{"formula": "α-PbO2-type TiO2 with 3 Si for Ti in 8 formula units", "case": "one quasi-random cell, stress-free, space group P1", "xc": "r²SCAN+rVV10", "remark": "not checked against measurements; the α-PbO2-type cell's phonons weren't tested", "mean bond distance around Si [Å]": 1.789, "CN_eff(Si)": 5.5, "mean bond distance around Ti [Å]": 1.928, "CN_eff(Ti)": 5.6}
{"formula": "(10-10) 180° domain wall in wurtzite SiC", "case": "zigzag inversion domain boundary IDB*", "xc": "r²SCAN+rVV10", "average length of the bonds formed by Si within a ferroelectric domain [Å]": 1.885, "mean Si bond length at the domain wall [Å]": 1.876, "average bond distance around Si in the transition state of domain-wall migration [Å]": 1.866}